{"formula": "CuPt-type As2GaIn", "case": "Ga-site Si (Si_Ga), 1 out of 7", "xc": "MACE-MPA-0 (machine-learned potential)", "substitution energy [eV]": 1.11}
{"formula": "Mo2S3Se5W2", "sg": "P3m1, #156", "case": "Mo-site Fe (Fe_Mo) (site 1 of 2), 1 out of 6", "xc": "DFT (LDA)", "remark": "doubtful: it includes the strain energy of another functional's geometry", "substitution energy [eV]": 2.65}
{"formula": "GeSb2Te4", "sg": "R-3m, #166", "case": "Ge-site Ga (Ga_Ge), 1 out of 4", "xc": "DFT (LDA)", "substitution energy [eV]": -0.34}
{"formula": "AsPSiZn", "sg": "Cc, #9", "case": "Si-site Ge (Ge_Si), 1 out of 8", "xc": "MACE-MPA-0 (machine-learned potential)", "substitution energy [eV]": 0.28}
{"formula": "HfSi4Ti", "sg": "F222, #22", "case": "Ti-site W (W_Ti), 1 out of 6", "xc": "DFT-PBE", "substitution energy [eV]": 0.68}
{"formula": "CHf2Mo2N", "sg": "Cmmm, #65", "case": "N-site B (B_N), 1 out of 4", "xc": "PET-OMat-S (machine-learned potential)", "substitution energy [eV]": 2.35}
{"formula": "Cd3S4Se2Zn3", "sg": "P3m1, #156", "case": "Cd-site Bi (Bi_Cd) (site 2 of 3), 1 out of 9", "xc": "DFT-PBEsol", "remark": "doubtful", "substitution energy [eV]": 2.13}
{"formula": "CoNi2RuSi8", "sg": "Cmmm, #65", "case": "Ni-site Cu (Cu_Ni), 1 out of 4", "xc": "DFT-PBE", "substitution energy [eV]": 1.40}
{"formula": "Pt3S2Se4", "sg": "P-3m1", "case": "Sn substituting for Pt (next to 6 Se), 1 in 12", "xc": "MACE-MPA-0 (machine-learned potential)", "remark": "doubtful: it includes the strain energy of another functional's geometry", "substitution energy [eV]": 0.19}
{"formula": "In2N5Sc2Y", "sg": "R-3m, #166", "case": "In-site Pb (Pb_In), 1 out of 6", "xc": "DFT-PBE", "substitution energy [eV]": 2.29}
{"formula": "BCT-OZn", "case": "O-site F (F_O), 1 out of 16", "xc": "SevenNet-l3i5 (machine-learned potential)", "substitution energy [eV]": -0.29}
{"formula": "LaYAl2O6", "sg": "R32", "case": "Ti substituting for Y, 1 in 4", "xc": "DFT-PBE", "substitution energy [eV]": 3.94}
{"formula": "Al2O4Zn", "sg": "I4_1/amd, #141", "case": "Zn-site Sb (Sb_Zn), 1 out of 4", "xc": "MACE-MPA-0 (machine-learned potential)", "substitution energy [eV]": 4.22}
{"formula": "AlGeNa", "sg": "P4/nmm, #129", "case": "Ge-site Bi (Bi_Ge), 1 out of 8", "xc": "DFT (r2SCAN)", "remark": "doubtful: it includes the strain energy of another functional's geometry", "substitution energy [eV]": 0.55}
{"formula": "GeO4Si", "sg": "Cmmm, #65", "case": "O-site F (F_O) (next to 2 Ge and 1 Si), 1 out of 16", "xc": "DFT (r2SCAN)", "substitution energy [eV]": 2.76}
{"formula": "C3Si5", "sg": "P-43m, #215", "case": "Si-site Mn (Mn_Si) (next to 4 Si), 1 out of 20", "xc": "DFT-PBEsol", "substitution energy [eV]": 2.39}
{"formula": "NTa", "sg": "P6_3/mmc, #194", "case": "N-site O (O_N), 1 out of 18", "xc": "SevenNet-l3i5 (machine-learned potential)", "substitution energy [eV]": -0.58}
{"formula": "Al2GaIn3N6", "sg": "Cm, #8", "case": "N-site S (S_N) (site 4 of 4), 1 out of 24", "xc": "DFT (r2SCAN)", "remark": "doubtful: it includes the strain energy of another functional's geometry", "substitution energy [eV]": 1.53}
{"formula": "CdSe2Zn", "sg": "P3m1, #156", "case": "Zn-site Al (Al_Zn) (site 1 of 2), 1 out of 8", "xc": "DFT (r2SCAN)", "remark": "doubtful", "substitution energy [eV]": 0.88}
{"formula": "GeSSe", "sg": "C2, #5", "case": "Ge-site Ga (Ga_Ge), 1 out of 12", "xc": "PW91", "remark": "doubtful: it includes the strain energy of another functional's geometry", "substitution energy [eV]": 0.02}
{"formula": "Ge4Si3Sn", "sg": "Amm2, #38", "case": "Ge-site C (C_Ge) (next to 2 Si and 2 Sn), 1 out of 16", "xc": "PET-OMat-S (machine-learned potential)", "substitution energy [eV]": 0.86}
{"formula": "C2NbTi", "sg": "R-3m, #166", "case": "C-site B (B_C), 1 out of 14", "xc": "DFT-PBE", "substitution energy [eV]": 0.47}
{"formula": "AgSe2Sn", "sg": "R-3m, #166", "case": "Se-site S (S_Se), 1 out of 14", "xc": "PET-OMat-S (machine-learned potential)", "substitution energy [eV]": 0.08}
{"formula": "Au2P2Pb", "sg": "Cmcm, #63", "case": "P-site Sn (Sn_P), 1 out of 12", "xc": "DFT-PBEsol", "remark": "doubtful: it includes the strain energy of another functional's geometry", "substitution energy [eV]": 1.05}